{"formula": "*NH3 → *NH2 + *H on RuAl(100) (Al-terminated)", "xc": "rev-vdW-DF2", "transition-state N–H bond length for the bond being broken [Å]": 1.46, "imaginary frequency of the transition state (magnitude, rigid slab) [cm⁻¹]": 1403, "net adsorbate charge at the transition state from Bader analysis [e]": -0.60, "ZPE correction to the forward barrier [eV]": -0.22}
{"formula": "c-indium sesquioxide", "case": "carbon–zinc defect pair (CO–ZnIn), charge state +3, C1 symmetry", "xc": "r2SCAN", "average distance between the defect C atom and 2 neighboring O atoms [Å]": 1.284, "total spin moment m_spin [μB]": 0}
{"formula": "TaN", "sg": "P-6m2", "case": "free-standing 0.72 nm thick (0001) film, 5 atomic layers, both faces Ta-terminated, with 6.7 N atoms/nm² adsorbed in an ordered layer on the top face, 300 K, current along [11-20]", "xc": "RPBE on rescaled r2SCAN geometries", "remark": "not checked against measurements", "ballistic Landauer conductance per width [G₀/nm]": 7.02, "Sharvin conductance per unit cross section GSh/A [×10¹⁵ S/m²]": 0.747, "ballistic conductance per unit area normalised by its bulk value": 18.1, "bulk-normalized conductivity (CRTA, same τ as bulk)": 15.5}
{"formula": "Si(100)(2×1) with 0.5 ML OH and 0.5 ML H paired on each dimer, with OH confined to one side of the row", "case": "C atom (bonded to H, 2 C and Mg; one of 10 alike) of intact adsorbed MgCp2, adsorption density 0.85 nm⁻²", "xc": "r2SCAN on r2SCAN+rVV10 geometries", "Bader atomic charge q(C) in the electronic ground state [e]": -0.20, "Bader charge of C with the core hole (hole charge included) [e]": -1.31, "adsorbate's uptake of Bader electrons in response to core ionisation (overstates the charge transfer)": 0.08, "range of initial-state C 1s core-level shifts among like atoms (max − min) [eV]": 0.50}
{"formula": "gas-phase dissociative electron attachment e⁻ + TiCl3(OPh) → TiCl3⁻ + OPh", "xc": "ωB97M-V//ωB97X-D3(BJ)", "remark": "not checked against measurements", "thermodynamic energy threshold E_thr at 0 K [eV]": 0.86}
{"formula": "Cu (copper)", "sg": "Fm-3m", "case": "S bound to a monovacancy, S adjacent to 12 Cu", "xc": "r2SCAN", "remark": "not checked against measurements", "binding energy of interstitial sulfur to the vacancy excluding ZPE (positive for attraction) [eV]": 3.16, "interstitial S–vacancy binding energy including zero-point energy (positive = attractive) [eV]": 3.21}
{"formula": "dissociation of adsorbed cyclo[CCHCH(O)CH2CH2CH] into cyclo[CCCH2CH2CH(O)CH]* and H* on Ru(0001)", "xc": "optB88-vdW//rev-vdW-DF2", "remark": "the same calculation in rev-vdW-DF2 missed its lab check", "activation energy from the adsorbed reactant [eV]": 0.53}
{"formula": "MnP-type nickel monosilicide", "case": "hydrogen interstitial migration, path: the lowest for long-range travel along one line", "xc": "PBEsol", "remark": "not checked against measurements", "Em [eV]": 0.35, "pressure derivative of the migration barrier, dE_m/dP [Å³]": 1.6, "dE_m/dε for in-plane biaxial strain, (001) plane (ε > 0 in tension) [meV/%]": 11, "strain derivative of the migration barrier for uniaxial stress along [100] (tensile strain positive) [meV/%]": 21}
{"formula": "stack of α-In2Se3-type In2S3 (fourfold side down), α-In2Se3-type In2S3 (fourfold side up) and α-In2Se3-type In2S3 (fourfold side down) (bottom to top) in AbBcA BaCcB CaAbC stacking", "case": "sites labeled bottom to top, uppercase for anions and lowercase for cations", "xc": "rev-vdW-DF2", "remark": "not checked against measurements", "Δz between the facing atomic planes of layers 1 and 2 (bottom layer = 1) [Å]": 2.891, "Δz between the facing atomic planes of layers 2 and 3 (bottom layer = 1) [Å]": 2.957}
{"formula": "fluorinated anatase TiO2(101), with 5.2 terminal F and 5.2 bridging F per nm²", "case": "etch step *TiF2 + HCl(g) → *TiF2-Cl + H (on 1 F) (HCl splitting its H-Cl bond), periodic slab with a lateral area of 1.16 nm²", "xc": "RPBE//r2SCAN+rVV10", "remark": "not checked against measurements", "energy of adsorption before reaction (negative = favourable) [eV]": 0.07, "energy of the same dissociation (from the separated reactants to its lowest product found, which may be bonded otherwise than in the equation) [eV]": 1.46}
{"formula": "a free-standing (001) film of 6 cation layers cut from polar orthorhombic (Pca21) ZrO2", "case": "polar axis c, with 1 × (O replaced by N on the positive face and H⁺ added on the negative face) per 27 Å² cell", "xc": "HSE06 on r2SCAN+rVV10 geometries", "remark": "not checked against measurements; sensitive to the arrangement of H; the k-mesh can miss a band edge", "IE (positive polar face) [eV]": 8.10, "ionisation energy I of the surface with negative bound charge [eV]": 6.60, "electron affinity χ of the positively poled surface [eV]": 3.80, "P− surface electron affinity [eV]": 2.31, "computed band gap Eg (counting any surface states) [eV]": 4.3}
{"formula": "Cl in place of Cu at the Σ = 5 (310) symmetric tilt grain boundary (tilt axis [001]) in θ-CuAl2", "case": "one solute per 0.91 nm² of boundary area", "xc": "PBEsol", "remark": "not checked against measurements; the solute relaxes over 1 Å off that site", "minimum segregation energy over all sites, relative to a substitutional site in bulk CuAl2 (negative if bound) [eV]": -0.82}
{"formula": "HfO2, tetragonal, S.G. P42/nmc", "case": "εxx = εyy = 0% referred to the polar phase's (011) plane, this phase's own lowest-energy orientation", "xc": "r2SCAN+rVV10", "mass density ρ [g/cm³]": 10.528, "effective frequency of the polar lattice vibrations [cm⁻¹]": 129}
{"formula": "amorphous SiO2 of ordinary density, built by bond switching", "case": "one CO molecule", "xc": "PBE0-D3(BJ) on r2SCAN+rVV10 geometries", "remark": "not checked against measurements; the glass is a bond-switching model", "energy of solution at the energetically preferred site (w.r.t. the free gas, negative means bound, median of 5 model cells) [eV]": -0.32}
{"formula": "clean W(110) surface", "case": "inhibitor layer of pinacolborane (bound by HBpin → BC6H12O2* + ½ H2), lateral cell area: 1.48 nm²", "xc": "RPBE//r2SCAN+rVV10", "remark": "r2SCAN+rVV10 missed its lab check on layers' densities and losses; this form may be reached only by further steps", "saturated surface coverage, with filling stopped when sites run out or the energy gain per further molecule is more than 1.9 eV below that of the first [molecules per nm²]": 2.0}
{"formula": "the gas-phase dissociative electron attachment e⁻ + PF4 → PF3 + F⁻", "xc": "ωB97M-V//ωB97X-D3(BJ)", "remark": "not checked against measurements", "thermodynamic energy threshold E_thr at 0 K [eV]": -1.03}
{"formula": "dissociation of SnH3Br into SnH3 and Br in the gas phase", "xc": "B2GP-PLYP-D3(BJ)//ωB97X-D3(BJ)", "remark": "not checked against measurements", "D_0 [eV]": 3.41}
{"formula": "InSb (indium(III) antimonide)", "sg": "F-43m", "case": "C_Sb at the (111) intrinsic stacking fault, -1 charge state, referenced to the corresponding bulk site on the energetically favored side of the polar fault", "xc": "r2SCAN (VASP)", "remark": "not checked against measurements; the reference site may not be converged; uncertain by about 0.005 eV from the potential step across the fault", "relative energy of the site in a hexagonally stacked layer 0.5 Å from the fault centre towards the anion-terminated face [eV]": 0.061, "E_site at d = 3.3 Å from the fault center (cation-face side, hexagonal layer) [eV]": 0.051, "site energy at 4.3 Å from the fault center toward the anion face (cubic stacking) [eV]": 0.025, "site energy ΔE in a cubic stacking environment, 7.1 Å from the centre of the planar defect towards the cation-terminated face [eV]": 0.022}
{"formula": "SiClCH3* ⟶ SiCH3* + Cl* at the Si-terminated (011) facet of RhSi (MnP structure type, lattice constants b < a < c)", "xc": "RPBE//rev-vdW-DF2", "activation energy from the adsorbed reactant [eV]": 0.19}
{"formula": "polar orthorhombic (Pca21) ZrO2 with Y on 3.12% of the cation sites and Nb on 3.12% of the cation sites", "case": "stress-free, one quasi-random Zr30YNbO64 cell, uniform polarization reversal through the tetragonal structure", "xc": "r2SCAN+rVV10", "mean anion travel with respect to the cation sublattice [Å]": 0.573, "anion effective charge Z_eff averaged over its displacement [e]": -1.97}
{"formula": "gaseous SF6⁺", "case": "doublet, in loosely held pieces, cation of: sulfur hexafluoride", "xc": "ωB97X-D3(BJ)", "shortest S–F distance [Å]": 1.501}
{"formula": "zinc-blende SiGe", "case": "substitutional rhodium on the silicon site (RhSi), atomically ordered alloy, global-minimum geometry for each charge state q", "xc": "r2SCAN", "remark": "not checked against measurements", "defect relaxation volume in charge state +1 at EF = E_VBM [Å³]": -0.7, "charge-state +1 relaxation volume, Fermi level pinned to the conduction band edge [Å³]": -3.5, "sensitivity of the defect formation energy to biaxial tensile strain in the (001) plane, charge state +1, electron chemical potential at the VBM [meV/%]": 5, "linear coefficient of E_f(ε) for uniaxial stress in the [110] direction, ε > 0 in tension, charge state +1, εF at the VBM [meV/%]": 2}
{"formula": "slab model of the monoclinic Hf0.5Zr0.5O2 (011) surface (P21/c, free-standing, 8 cation layers)", "case": "alternating Hf and Zr planes, in-plane lattice parameters relaxed, as-cut areas used, clean surfaces", "xc": "r2SCAN+rVV10", "remark": "not checked against measurements", "mean effective coordination number CN_eff for cation plane 1 from the top surface and its counterpart from the bottom surface": 5.3, "mean effective coordination number CN_eff for cation plane 2 from the top surface and its counterpart from the bottom surface": 6.35, "mean effective coordination number CN_eff for cation plane 3 from the top surface and its counterpart from the bottom surface": 6.8, "mean effective coordination number CN_eff for cation plane 4 from the top surface and its counterpart from the bottom surface": 6.8}
{"formula": "4H-SiC", "sg": "P63mc", "case": "interstitial W, 4H polytype, charge +2, atom: C with 3 Si at 1.85 to 1.93 Å and 1 W at 2.09 Å, 2.1 Å from the defect", "xc": "HSE06 ΔSCF on r2SCAN geometries", "remark": "such values missed their lab check", "ΔEB(C 1s) relative to the same site in the perfect lattice [eV]": 1.01, "C 1s core-level shift with respect to the site-averaged pristine bulk value [eV]": 0.98}